With r²SCAN, we obtain for the (11-1) surface of Ga8Al7PbAs15S (space group Cm) a γ_surf of 0.6 J/m².
With r²SCAN, we obtain for the (0001) surface of Rb2Zr6O6N3 (space group P63/mcm) a γ_surf of 0.2 J/m².
Calculations on the (20-1) facet of La6O8(O2) (space group C2/m) with r²SCAN yield a γ_surf of 0.8 J/m².
With r²SCAN, we obtain for the (112) facet of TaWMoAl (space group Pmmm) a γ_surf of 2.9 J/m².
Calculations on the (110) facet of TaIrAs (space group Pnma) with r²SCAN yield a γ_surf of 0.8 J/m².
With r2SCAN+rVV10, we obtain for the (30-2) facet of In4SbAsP2 (space group C2) a γ_surf of 0.7 J/m².
With r²SCAN, we obtain for the (11-21) facet of Zr2Be4H3 (space group P6/mmm) a γ_surf of 2.0 J/m².
Calculations on the (110) facet of NaBaHfSbO6 (space group F-43m) with r²SCAN yield a γ_surf of 1.5 J/m².
Calculations on the (001) facet of BaIrO4 (space group P-1) with r²SCAN yield a γ_surf of 0.5 J/m².
With r²SCAN, we obtain for the (10-10) facet of BiAl3Te6 (space group P-31c) (remark: may be polar) a γ_surf of 0.2 J/m².
With r²SCAN, we obtain for the (111) facet of NiZnAl2 (space group Fm-3m) (no spin) (remark: perhaps lowered by a distortion) a γ_surf of 0.7 J/m².
With r2SCAN+U+rVV10, we obtain for the (201) facet of Ni(NO3)2 (space group Pa-3) a γ_surf of 0.5 J/m².
Calculations on the (110) facet of CaTaSbO6 (space group Pna2_1) with r²SCAN yield a γ_surf of 1.3 J/m².
With r2SCAN+rVV10, we obtain for the (301) surface of As2S3 (space group I213) (remark: may be polar) a γ_surf of 0.2 J/m².
With r²SCAN, we obtain for the (001) facet of CsNaCa4SiAs2 (space group P2/m) a γ_surf of 0.1 J/m².
Calculations on the (001) facet of KPtGa6 (space group P4/nbm) with r²SCAN yield a γ_surf of 0.3 J/m².